Within r2SCAN with a full core hole, an O atom (neighbours Zn at 2.01 Å (which has 4 O), Zn at 2.03 Å (4 O), Zn at 2.03 Å (4 O), In at 2.06 Å (5 O)) in amorphous InGaZnO4 (cooled at 270 K/ps) (defect-free, quenched sample 5, 1 eV broadening, energy scale calibrated to ZnO's measured peak) (remark: such values missed their lab check; a learned potential made the glass) is found to have a photon energy at which the O K-edge absorption cross section first reaches 0.25 Mb of 531.58 eV, an E_centroid (O K-edge XAS, 528–548 eV) of 538.65 eV, an O K-edge XAS peak position (1st of 4 peaks) of 534.7 eV, an O K-edge absorption peak energy (2nd of 4 peaks) of 538.4 eV, an O K-edge photoabsorption peak location (no. 3 of 4) of 540.6 eV and an O K-edge XAS peak position (4th of 4 peaks) of 546.2 eV.